Computed values

- monoclinic hafnium oxide, Ag_Hf center, charge -3: DFT-r2SCAN (remark: such values missed their lab check, which had only other elements; the frozen core may make Hf's shifts 10 to 20% too large) initial-state ΔEB(Hf 4f), defective minus perfect crystal, for a single atom 3.3 Å from the defect centre (lower signed value of 2 site types there) -0.83 eV, initial-state chemical shift of the hafnium 4f binding energy, referenced to the perfect lattice, for the atom with the higher value of 2 distinct kinds lying 3.3 Å from the centre of the defect -0.60 eV, initial-state ΔEB(Hf 4f), defective minus perfect crystal, for a single atom 3.4 Å from the defect centre (lower signed value of 2 site types there) -0.75 eV, initial-state ΔEB(Hf 4f) w.r.t. perfect crystal (avg. of 2 atoms at r = 3.4 Å from defect center, higher-valued of 2 site types at this r) -0.64 eV, initial-state ΔEB(Hf 4f), defective minus perfect crystal, for a single atom 3.5 Å from the defect centre (lower signed value of 2 site types there) -0.78 eV, initial-state chemical shift of the hafnium 4f binding energy, referenced to the perfect lattice, for the atom with the higher value of 2 distinct kinds lying 3.5 Å from the centre of the defect -0.61 eV
- unsupported (100) slab of rutile TiO2 (space group P42/mnm) containing 6 cation layers, 2×2 cell, with 3 × (O replaced by NH) on each face per 54 Å² cell: r2SCAN+rVV10 (remark: the same calculation in HSE06 missed its lab check; sensitive to the arrangement of H; the k-mesh can miss a band edge) E_vac − E_VBM(bulk) on the side with the higher vacuum level 6.24 eV, IE from the bulk valence band edge (lower-E_vac face) 6.21 eV
- inward diffusion of H at the Ni-terminated δ-Ni2Si(100) surface, axes b < a < c, 1.9 H atoms/nm², from its most stable site up to 2.15 Å deep to that 2.15 to 4.3 Å deep, no tunneling: r2SCAN+rVV10 + harmonic transition-state theory on rescaled rev-vdW-DF2 geometries and vibrations (remark: not checked against measurements) log₁₀(k/s⁻¹) at 200 °C 6.4, log₁₀(k/s⁻¹) at 300 °C 7.6, log₁₀(k/s⁻¹) at 400 °C 8.4
- β-silicon nitride, Ga_Si center, net spin 1 μB at charge 0 and 0 μB at charge -1: DD-r2SCAN mass-weighted atomic displacement between the relaxed 0 and -1 charge states 1.31 amu^½ Å, largest atomic displacement between the 0 and -1 charge states 0.10 Å
- an SnS-type monolayer of SnTe, relaxed from a polar start: HSE06 on r2SCAN+rVV10 geometries (remark: not checked against measurements) 2D polarisation P∥ parallel to the layer 218 pC/m, cation effective charge over the full polar displacement 6.4 e
- 5-layer stack of WSe2 in AbA BcB CaC BcB AbA stacking, sites lettered from the bottom, anions in capitals: rev-vdW-DF2 (remark: not checked against measurements) a (constrained to the monolayer lattice constant aML) 3.299 Å, areal binding energy per interlayer interface 22.48 meV/Å², potential step ΔV (upper minus lower vacuum) 0.0 mV, out-of-plane 2D polarisation (positive upwards) 0.000 pC/m
- freestanding HfO2 membrane with (101) faces and 6 cation layers, derived from the tetragonal P42/nmc polymorph, indexed on a 3.6 × 3.6 × 5.2 Å cell, 1×2 cell, bare, doped with 2 Al for Hf and 1 O vacancy per 89 Å² cell, dopants in the middle layers: LDA on r2SCAN+rVV10 geometries (remark: not checked against measurements; the doped film is only metastable) dissolution energy of α-Al₂O₃ in the host, with monoclinic HfO2 expelled 0.884 eV per Al, magnitude of the doping-induced change in the vacuum-level step 0.17 eV
- the aqueous cleavage of the Si-Ge bond of Si(GeH3)F2-GeH3 (a cluster model of SiGe) by F⁻, 3 further explicit waters, etchant at 1 mol/L, associative path: ωB97M-V/SMD//B3LYP-D4 (remark: this method missed its lab check; ωB97M-V's barriers for Ge and SiGe are far above those from measured etch rates) largest free energy barrier at 25 °C measured from the reactants or any preceding minimum 40.0 kJ/mol, log10(k_Eyring/s⁻¹) per bond at 25 °C with 1 mol/L etchant 5.8, log_10 of the per-bond second-order Eyring rate constant (M⁻¹ s⁻¹) at 25 °C in the dilute limit 7.1
- one K atom on free-standing pristine monolayer 1T-HfS2: rev-vdW-DF2 on r2SCAN+rVV10 geometries (remark: the same calculation in r2SCAN+rVV10 missed its lab check; may not be converged) transition-state energy for penetration relative to the free atom 3.75 eV
- [MnO3(OH)]⁻ = [MnO4]²⁻ + H⁺ (aqueous): PBE0-D3(BJ)/SMD//B3LYP-D4 with 12 explicit outer waters (remark: the same calculation in ωB97M-V/SMD missed its lab check; the method's mean absolute error on like measurements is 2.2 log units; a relaxation didn't converge) −log₁₀ Ka (T = 25 °C) 5.8
- an extra Ge atom in amorphous SiO2, Fermi level at mid-gap: r2SCAN+rVV10 on r2SCAN geometries (remark: not checked against measurements; a learned potential made the glass; no lower charge was tried) stable charge state q 0.00 e
- wurtzite AlN with Ca on 4.17% of the cation sites and Sn on 4.17% of the cation sites, stress-free, one quasi-random Al44Ca2Sn2N48 cell, single domain: DFT (LDA) (remark: the same calculation in r2SCAN+rVV10 missed its lab check) piezoelectric coefficient d33 7.0 pm/V, piezoelectric coefficient d31 -2.9 pm/V, piezoelectric coefficient d15 -3.7 pm/V, effective thin-film piezoelectric constant d33,f, clamped in plane, along c 5.00 pm/V
- SiO2-covered 4H-SiC(11-20), C atom (bonded to 1 C at 1.37 Å and 2 Si at 1.78 Å; bonded to the added C; 7.3 Å into the 4H-SiC from the interface) at interstitial C (charge 0; spin moment 2 μB; 6.4 Å into the 4H-SiC from the interface) in a stack: DFT-HSE06 (remark: one small model of the interface) ground-state C partial charge from intrinsic atomic orbitals -0.64 e
- Sc–N bond cleavage in Sc(OH)2(H2O)-NHSc(OH)2(H2O) (a cluster model of ScN) by OH⁻ in aqueous solution, 3 further explicit waters, etchant at 1 mol/L, hydrolysis: LC-ωPBE-D3(BJ)/SMD//B3LYP-D4 (remark: this method missed its lab check; the metal has fewer neighbors than in many solids, so may react far more easily than its film; the metal may hold too few waters; ωB97M-V's barriers on metals are below measured ones; forms with a further bridge, which can be much lower, were left out) largest free energy barrier at 25 °C measured from the reactants or any preceding minimum 39.9 kJ/mol, log10(k_Eyring/s⁻¹) per bond at 25 °C with 1 mol/L etchant 5.8
- a-InGaZnO (In:Ga:Zn = 3:1:1), O atom (bonded to 3 In and 1 Zn at 1.97 to 2.51 Å), defect-free, quenched sample 1: HSE06 on r2SCAN geometries (remark: such values missed their lab check; a learned potential made the glass; the sign means little, as η is near 1) ¹⁷O quadrupole coupling C_Q (eQV_zz/h) 2.63 MHz
- quartz (silica) [#154], Vac_O-Mg_Si complex, charge -1, spin 1/2, about C1 symmetry, nucleus: O with 2 Si at 1.62 Å, 1.62 Å from the atom with the most spin: DFT-HSE06 isotropic ¹⁷O hyperfine constant A_iso -81.8 MHz, ¹⁷O anisotropic hfi parameter (A∥ − a)/2 -6.70 MHz, eQV_zz/h at the ¹⁷O nucleus -5.62 MHz, EFG asymmetry (Vxx − Vyy)/Vzz 0.22, atomic spin population (Voronoi partitioning) 0.049 electrons, site-projected net spin of s character (PAW sphere) 0.009 electrons
- amorphous InGaZnO4 with a low mass density of 4.75 g cm⁻³, In atom (bonded to 5 O at 2.03 to 2.21 Å), defect-free, quenched sample 8: HSE06 on r2SCAN geometries (remark: such values missed their lab check, which had only other elements; a learned potential made the glass) ¹¹⁵In quadrupolar coupling constant C_Q -284 MHz
- layered Ruddlesden-Popper perovskite Ca3Ti2O7, (001) film at 0% biaxial strain, space group Cmc21, the ideal Ruddlesden-Popper cell's axes a ≤ b: PBEsol on r2SCAN+rVV10 geometries (remark: not checked against measurements) mean O Born charge Z* parallel to a -2.95 e, mean oxygen dynamical effective charge along the b axis -2.95 e, mean O Born charge Z* parallel to the c axis -2.77 e
- bare molybdenum(110), tetrakis(dimethylamido)molybdenum adsorbed on a full inhibitor layer of acetylacetone (enol) (bound by Hacac → C5H7O2* + ½ H2; 3.3 per nm²), less one molecule per cell,, 1.54 nm² cell: r2SCAN+rVV10 (remark: not checked against measurements) molecular adsorption energy, E(surface + molecule) − E(surface) − E(molecule) -0.92 eV
- hafnon (hafnium silicate), P_Si center, charge +1, atom: O with 1 P at 1.54 Å and 2 Hf at 2.21 to 2.35 Å, 1.5 Å from the defect: HSE06 ΔSCF on r2SCAN geometries (remark: such values missed their lab check) O 1s core-electron binding energy shift (ΔCEBE) relative to the pristine lattice 1.44 eV
- 4H-silicon carbide, Vac_Si-Vac_C complex, 4H polytype, charge -3, spin 1/2, on the hexagonal site of C and the quasi-cubic site of Si, about Cs symmetry, nucleus: C with 4 Si at 1.87 to 1.91 Å, 1.87 Å from the atom with the most spin: DFT-HSE06 ¹³C hyperfine tensor eigenvalue with the smallest absolute value 6.38 MHz, intermediate-magnitude principal value of the ¹³C hyperfine tensor 6.42 MHz, largest-magnitude principal value of the ¹³C hyperfine tensor 16.3 MHz, core polarisation term of the ¹³C isotropic HFCC -2.48 MHz
- coherently strained Mo on Rh(110): r2SCAN+rVV10 (remark: this method missed its lab check on wetting; the slab's magnetism may be an artefact) energy per atom to add ML 1, referenced to strain-free bulk metal (negative if wetting) 0.09 eV, ΔE per atom for adding monolayer 2 from unstrained bulk metal 0.34 eV, ΔE per atom for adding monolayer 3 from unstrained bulk metal 0.36 eV, Δγ = (EML/sub − E_sub − N E_bulk)/A 0.15 J m-2, cohesive energy per atom of the first monolayer on the substrate, including film–substrate bonding, vs. free atoms (positive = bound) 5.89 eV, energy change per atom on swapping the first monolayer with the substrate's outermost layer -0.68 eV
- the aqueous cleavage of the Sn-O bond of Sn(OH)3-OSn(OH)3 (a cluster model of SnO2) by HF2⁻ with NH4⁺, 3 further explicit waters, etchant at 1 mol/L, its parts already together, a path on which the metal first binds the new group: ωB97M-V/C-PCM//B3LYP-D4 (remark: this method missed its lab check; the metal has fewer neighbors than in many solids, so may react far more easily than its film; the metal may hold too few waters; ωB97M-V's barriers on metals are below measured ones; forms with a further bridge, which can be much lower, were left out) largest free energy barrier at 25 °C measured from the reactants or any preceding minimum 56.4 kJ/mol, log10 of the reaction rate per bond in 1/s from the Eyring equation at 25 °C with the preassociated etchant complex at 1 M 2.9
- Si(100)-(2×1), with one H on each dimer atom, reaction Si-H* + Ru(EtCp)(dmpd) → Si-Ru(EtCp)* + Hdmpd (ligand exchange on a hydrogen-ended surface; dmpd = 2,4-dimethylpentadienyl), 1.18 nm² cell: HSE06-D3(BJ)//r2SCAN+rVV10 with a ωB97M-V cluster correction (remark: not checked against measurements) adsorption energy prior to reaction, negative for binding -0.70 eV, reaction energy with both reactants and products at infinite separation 1.04 eV, E_rxn with the gaseous product still adsorbed, relative to the separated reactants -0.69 eV, E_des of the gaseous product 1.73 eV